Calculated properties

[rev-vdW-DF2] the reaction CH2ICHO* → CH2ICO* + H* on Ru(0001) (remark: this method missed its lab check; a reactant or product has no intact minimum; further bonds break past the saddle): activation barrier from the adsorbed reactant = 0.13 eV, energy of the transition state relative to the gas-phase reactant = -2.01 eV